First-principles data

Q: What does r²SCAN+rVV10 give for monoclinic C8H12O2 (P21)?
A: The C46 is 4.2 GPa.